DFT results

Calculations on Al3AsSb2 (P3m1) (-1% biaxial strain in the (10-10) plane) with revTPSS yield a conduction-band effective mass of 0.13 m0. Calculations on MoW3S7Se (P3m1, #156) (-1% [1-100] uniaxial strain) with PBE+D3(BJ) (remark: doubtful) yield a conduction-band effective mass of 0.57 m0.